Task: estimate the rev-vdW-DF2 on r2SCAN+rVV10 geometries result for single rhenium adatom on suspended monolayer MoTe2 (1H polytype) without defects (remark: the same calculation in r2SCAN+rVV10 missed its lab check; a second code binds it more weakly).
Answer: binding energy at the most stable site, relative to the free atom (positive = bound) 5.17 eV and saddle-point energy for permeation relative to the free atom -1.53 eV